Simulation summary

With PET-MAD-S 1.6 (machine-learned potential), we obtain for trigonal In<sub>6</sub>P<sub>3</sub>NSb<sub>2</sub> [P3m1, #156] (remark: without LO-TO splitting) a highest Γ-point phonon frequency of 523 cm^-1.
Calculations on orthorhombic Fe<sub>3</sub>CuPtNi<sub>7</sub> intermetallic [Pmmm, #47] with DFT (r2SCAN) yield a mass density of 10.14 g cm⁻³, a mean nearest-neighbour (NN) spacing of 2.480 Å, a lattice constant a of 3.533 Å, a unit-cell parameter b of 3.588 Å, a c lattice constant of 10.81 Å and a ⟨d⟩ from the Cu site to its 12 NNs of 2.594 Å.
Calculations on monoclinic RuAgCu<sub>2</sub> intermetallic [P2/m, #10] (with the lattice vectors of NiAgCu<sub>2</sub>) with WC yield an electronic DOS in a window of about ±0.2 eV centered on the Fermi energy of 0.666 states/eV per atom and an average band velocity magnitude at E<sub>F</sub> of 3.809 10⁵ m/s.
Calculations on hexagonal Co<sub>3</sub>Ni intermetallic [P6<sub>3</sub>/mmc, #194] (-2.4% axial strain in the [1-100] direction) with MEAM (force field) yield an energy relative to the unstrained structure of 5.655 meV per atom and a stress along the uniaxial loading direction (positive for tension) of -6.907 GPa.
With DFT-PBEsol, we obtain for Mg2HgZnS4 [I-42m] a C13 of 54.73 GPa, a C33 of 76.03 GPa, a C44 of 28.85 GPa, a Poisson's ratio (Hill) of 0.354, a v<sub>L</sub> (polycrystal) of 4.686 km/s and a polycrystalline transverse sound velocity of 2.230 km/s.
With DFT (LDA), we obtain for Y2TiCu6 [P6/mmm] (remark: doubtful: it includes the strain energy of another functional's geometry) an enthalpy of formation of -0.07 eV/atom.
With PET-OMat-S (machine-learned potential), we obtain for Ni4Cu5Sn3 [P3m1] (+0.5% biaxial strain in the (11-20) plane) a mean atomic volume of 13.8 Å^3/atom.
Calculations on tetragonal europium hydride chloride [P4/nmm, #129] (+0.5% axial strain in the [110] direction) with PBEsol+U yield a largest on-site spin moment of 6.777 μB.
With DFT-PBEsol, we obtain for rhombohedral yttrium scandium oxide Y<sub>3</sub>ScO<sub>6</sub> [R-3, #148] (+3% axial strain in the [0001] direction) a mean atomic volume of 14.0 Å^3/atom.
Calculations on tetragonal Co<sub>2</sub>CuAl intermetallic [P4/mmm, #123] with DFT-PBEsol (remark: without LO-TO splitting) yield a highest Γ-point phonon frequency of 370 cm^-1.
Calculations on tetragonal zirconium palladium silicide Zr<sub>2</sub>PdSi<sub>2</sub> [P4/mbm, #127] with SevenNet-0 (machine-learned potential) (remark: without LO-TO splitting) yield a highest Γ-point phonon frequency of 415 cm^-1.
With SevenNet-l3i5 (machine-learned potential), we obtain for Al6N5As [R3] a frequency of the lowest Γ-point optical mode (negative values denote imaginary frequencies) of 157.3 cm^-1.
With DFT-PBEsol, we obtain for rhombohedral AgCu<sub>2</sub>Bi<sub>4</sub> intermetallic [R-3m, #166] (6 GPa) an electronic DOS in a window of about ±0.2 eV centered on the Fermi energy of 0.408 states/eV per atom.
With hybrid DFT (HSE06), we obtain for trigonal Sr<sub>3</sub>HfTiMnO<sub>9</sub> [P3m1, #156] a largest on-site spin moment of 2.901 μB.
With DFT (r2SCAN), we obtain for tetragonal CrTa<sub>2</sub>CN<sub>2</sub> [I4/mmm, #139] an electronic DOS in a window of about ±0.2 eV centered on the Fermi energy of 0.336 states/eV per atom, a spin polarisation near the Fermi level of 11.57 % and a largest on-site spin moment of 2.684 μB.
Calculations on monoclinic strontium gallium tantalum selenide SrGaTaSe<sub>5</sub> [C2/c, #15] with DFT (LDA) (remark: doubtful: it includes the strain energy of another functional's geometry) yield an enthalpy of formation of -0.89 eV/atom.
Calculations on orthorhombic Sc<sub>8</sub>AsPBi<sub>6</sub> [Immm, #71] (+1% (100) biaxial strain, out-of-plane dimension fixed) with BEEF-vdW yield an electronic DOS in a window of about ±0.4 eV centered on the Fermi energy of 0.316 states/eV per atom, an energy relative to the unstrained structure of 2.147 meV per atom and a half-trace of the in-plane stress tensor (compression negative) of 1.341 GPa.
Calculations on trigonal VPt<sub>3</sub>Se<sub>5</sub>Te<sub>3</sub> [P3m1, #156] with HSE03 yield a magnetic moment of 0.14 Bohr magnetons per atom.
With DFT (LDA), we obtain for In4GaP5 [I-4] (remark: without LO-TO splitting) a highest Γ-point phonon frequency of 361 cm^-1.
With HSE12s, we obtain for Ti2Co2SiGe [Pmc21] (Pmc21 order with 67% unlike pairs) a computed band-gap energy of 0.00 eV.
With hybrid DFT (HSE06), we obtain for orthorhombic Ga<sub>4</sub>AlP<sub>3</sub>Sb<sub>2</sub> [Imm2, #44] a computed direct gap E<sub>g</sub>,dir of 1.188 eV.
With DFT (LDA), we obtain for RhPtNiGa [F-43m] (+0.75% biaxial strain in the (110) plane) a mean atomic volume of 12.9 Å^3/atom.
Calculations on orthorhombic IrAu<sub>5</sub> intermetallic [Cmmm, #65] with DFT-PBEsol yield a mean atomic volume of 16.5 Å^3/atom.
Calculations on orthorhombic Mn<sub>3</sub>PtPdNi<sub>7</sub> intermetallic [Pmmm, #47] with DFT-PBEsol yield a magnetic moment of 1.20 Bohr magnetons per atom.
Calculations on tetragonal potassium tungsten oxide K<sub>4</sub>WO<sub>5</sub> [I4, #79] with DFT (r2SCAN) yield a mean atomic volume of 17.5 Å^3/atom.
With MACE-MPA-0 (machine-learned potential), we obtain for Ti3MnS6 [R-3] a frequency of the lowest Γ-point optical mode (negative values denote imaginary frequencies) of 127.7 cm^-1.
With SevenNet-0 (machine-learned potential), we obtain for LaNbS4 [I41/a] a frequency of the lowest Γ-point optical mode (negative values denote imaginary frequencies) of 53.86 cm^-1.
Calculations on monoclinic magnesium strontium oxide MgSrO<sub>4</sub> [C2/m, #12] (12 GPa) with DFT-PBEsol (remark: doubtful) yield a hole effective mass (harmonic mean over directions) of 1.222 mₑ.
Calculations on Zn2Cd2SSe2Te [Amm2] with hybrid DFT (HSE06) yield an enthalpy of formation of -0.72 eV/atom.
With DFT (LDA), we obtain for orthorhombic WSe<sub>2</sub>F<sub>2</sub> [Cmcm, #63] a computed band-gap energy of 0.74 eV.
With hybrid DFT (HSE06), we obtain for cubic sodium oxide [Fd-3m, #227] ((111)-plane biaxial strain: +2%) a computed direct gap E<sub>g</sub>,dir of 2.343 eV, an energy relative to the unstrained structure of 2.097 meV per atom and a half-trace of the in-plane stress tensor (compression negative) of 0.420 GPa.
With DFT-PBEsol, we obtain for hexagonal Sr<sub>3</sub>Ta<sub>2</sub>O<sub>3</sub>S<sub>4</sub> [P6<sub>3</sub>, #173] an enthalpy of formation of -2.20 eV/atom.